Computed values

Si2N2O [Cmc21], vacancy of Si next to interstitial H
functional: PBE0
remark: the host may rearrange around v_Si–H_i(+1); v_Si can rearrange into a lower defect
pairing energy ((v_Si-H_i)^{+1} formed from v_Si^{0} + H_i^{+1}, positive = bound): 2.17 eV

Zr2CoP [P21/m, No. 11], (100) slab, outermost layer P, subsurface Zr
functional: DFT-r2SCAN
γ_surf: 1.75 J/m2

diamond-cubic germanium, N_Ge-F_i pair
functional: DFT-r2SCAN
pairing energy ((N_Ge-F_i)^{0} formed from N_Ge^{+1} + F_i^{-1}, positive = bound): 1.25 eV

ordered Ga0.25Al0.75As [P-43m, No. 215], As_Ga defect
functional: r2SCAN with HSE06 band edges
unpaired-spin count for q = +2: 0.00
unpaired-spin count for q = +1: 1
unpaired-spin count for q = 0: 0.00